First-principles data

| compound | system | method | remark | result |
|---|---|---|---|---|
| supported Ti_3 cluster on θ-TaN(0001) terminated by a complete NH layer at the next N positions | lowest form found, including any reaction with the surface | GGA-PBEsol | the same calculation in r2SCAN+rVV10 missed its lab check; it reacts with the surface, and a lower structure may well be missing; an idealized termination | binding energy per atom against isolated adatoms (positive if bound) 0.31 eV; energy per atom relative to the bulk metal -1.63 eV; binding energy per atom against free atoms (positive if bound) 7.46 eV |
| manganese cluster (n = 6) on a bare TiN(111) substrate with an titanium-terminated surface | lowest form found, unreacted with the surface | RPBE | the same calculation in r2SCAN+rVV10 missed its lab check; a larger cell may hold a lower, longer shape; the program warned about an electronic state; the slab's magnetism may be an artefact | binding energy per atom against isolated adatoms (positive if bound) 0.32 eV; energy to detach one atom as an isolated adatom 0.88 eV |
| 2-atom tantalum nucleus on the surface of monolayer WS2 | lowest form found, unreacted with the surface | r²SCAN+rVV10 | this method missed its lab check; a much lower form may have been missed; rests on an intact structure that is metastable against reacting with the surface | binding energy per atom against isolated adatoms (positive if bound) 1.17 eV; energy to detach one atom as an isolated adatom 2.35 eV; energy per atom relative to the bulk metal 4.78 eV; binding energy per atom against free atoms (positive if bound) 3.52 eV |
| Cu 2-atom cluster on dimerized Si(100)-(2×1) carrying a single Cl on every dimer atom | lowest form found, unreacted with the surface | r²SCAN+rVV10 | this method missed its lab check; an atom lies within the surface; rests on an intact structure that is metastable against reacting with the surface | binding energy per atom against isolated adatoms (positive if bound) 0.33 eV; energy to detach one atom as an isolated adatom 0.67 eV; energy per atom relative to the bulk metal 1.59 eV; binding energy per atom against free atoms (positive if bound) 2.55 eV |
| 4-atom tungsten nucleus on the surface of monolayer WSe2 | lowest form found, unreacted with the surface | HSE06+D3(BJ)//r²SCAN+rVV10 | the same calculation in r2SCAN+rVV10 missed its lab check; rests on an intact structure that is metastable against reacting with the surface; the program warned about an electronic state | binding energy per atom against isolated adatoms (positive if bound) 2.76 eV; energy to split into adsorbed clusters of 2 and 2 atoms 5.47 eV |
| a 6-atom Rh cluster on α-cristobalite SiO2(101) with 4.9 single silanols per nm² | lowest form found, unreacted with the surface | HSE06+D3(BJ)//r²SCAN+rVV10 | the same calculation in r2SCAN+rVV10 missed its lab check; may include a change of the surface itself | binding energy per atom against isolated adatoms (positive if bound) 1.61 eV; binding energy per atom against free atoms (positive if bound) 2.59 eV |
| a 3-atom W cluster on bare InP(110) | lowest form found, including any reaction with the surface | r²SCAN+rVV10 | this method missed its lab check; may include a change of the surface itself; an atom lies within the surface; it reacts with the surface, and a lower structure may well be missing | binding energy per atom against isolated adatoms (positive if bound) 0.81 eV; energy per atom relative to the bulk metal 2.26 eV; binding energy per atom against free atoms (positive if bound) 6.09 eV |
| supported Ag_6 cluster on bare MgO(100) | lowest form found, unreacted with the surface | r²SCAN+rVV10 | this method missed its lab check | binding energy per atom against isolated adatoms (positive if bound) 1.21 eV; energy to detach one atom as an isolated adatom 1.99 eV; energy per atom relative to the bulk metal 1.21 eV; binding energy per atom against free atoms (positive if bound) 1.96 eV; energy to split into adsorbed clusters of 4 and 2 atoms 2.00 eV; energy to split into adsorbed clusters of 3 and 3 atoms 2.66 eV |
| adsorbed Ag cluster of size n = 6 on Ti(0001) | lowest form found, unreacted with the surface | r²SCAN+rVV10 | this method missed its lab check; a larger cell may hold a lower, longer shape; the slab's magnetism may be an artefact | binding energy per atom against isolated adatoms (positive if bound) 0.24 eV; energy to detach one atom as an isolated adatom 0.34 eV; energy per atom relative to the bulk metal -0.09 eV; binding energy per atom against free atoms (positive if bound) 3.26 eV; energy to split into adsorbed clusters of 4 and 2 atoms 0.46 eV; energy to split into adsorbed clusters of 3 and 3 atoms 0.48 eV |
| a 6-atom Mo cluster on bare β-Si3N4(0001) | lowest form found, unreacted with the surface | rev-vdW-DF2 | the same calculation in r2SCAN+rVV10 missed its lab check; an atom lies within the surface; a cluster reacted with the surface in this method; the surface is metastable, as it has a lower form; the flat form isn't level | binding energy per atom against isolated adatoms (positive if bound) -0.03 eV; energy to detach one atom as an isolated adatom -0.04 eV; energy per atom relative to the bulk metal 1.10 eV; binding energy per atom against free atoms (positive if bound) 5.66 eV; energy to split into adsorbed clusters of 4 and 2 atoms -1.67 eV; energy to split into adsorbed clusters of 3 and 3 atoms -1.49 eV |
| cluster of 6 Ru atoms on freestanding single-layer MoS2 with one S vacancy per 16 top-layer S sites | lowest form found, unreacted with the surface | HSE06+D3(BJ)//r²SCAN+rVV10 | the same calculation in r2SCAN+rVV10 missed its lab check; each separated part has a vacancy of its own | binding energy per atom against isolated adatoms (positive if bound) -0.87 eV |
| Al_4 on 2D hexagonal BN (monolayer) | lowest form found, unreacted with the surface | rev-vdW-DF2 | the same calculation in r2SCAN+rVV10 missed its lab check | binding energy per atom against isolated adatoms (positive if bound) 1.29 eV; energy to detach one atom as an isolated adatom 1.92 eV; energy per atom relative to the bulk metal 1.73 eV; binding energy per atom against free atoms (positive if bound) 1.61 eV; energy to split into adsorbed clusters of 2 and 2 atoms 2.32 eV |
| Mo_5 on bare β-Mo2N-type tetragonal W2N(001) | lowest form found, unreacted with the surface | GGA-PBEsol | the same calculation in r2SCAN+rVV10 missed its lab check; rests on an intact structure that is metastable against reacting with the surface; the surface is metastable, as it has a lower form | binding energy per atom against isolated adatoms (positive if bound) 0.73 eV; energy to detach one atom as an isolated adatom 0.79 eV; energy per atom relative to the bulk metal 1.15 eV; binding energy per atom against free atoms (positive if bound) 5.97 eV; energy to split into adsorbed clusters of 3 and 2 atoms 1.66 eV |
| Cu_4 cluster on the clean α-Al2O3(0001) surface | lowest form found, unreacted with the surface | HSE06+D3(BJ)//r²SCAN+rVV10 | the same calculation in r2SCAN+rVV10 missed its lab check; the flat form isn't level | binding energy per atom against isolated adatoms (positive if bound) 1.21 eV; binding energy per atom against free atoms (positive if bound) 2.28 eV; energy to split into adsorbed clusters of 2 and 2 atoms 0.62 eV |
| a 2-atom Co cluster on Ru(0001) | lowest form found, unreacted with the surface | RPBE | the same calculation in r2SCAN+rVV10 missed its lab check | binding energy per atom against isolated adatoms (positive if bound) 0.06 eV; energy to detach one atom as an isolated adatom 0.13 eV; energy per atom relative to the bulk metal 0.75 eV; binding energy per atom against free atoms (positive if bound) 3.60 eV |
| Cu3 adsorbed on single-layer 1T-PtSe2 | lowest form found, unreacted with the surface | GGA-PBEsol | the same calculation in r2SCAN+rVV10 missed its lab check; rests on an intact structure that is metastable against reacting with the surface | binding energy per atom against isolated adatoms (positive if bound) 0.27 eV; energy to detach one atom as an isolated adatom 0.54 eV; energy per atom relative to the bulk metal 1.64 eV; binding energy per atom against free atoms (positive if bound) 2.43 eV |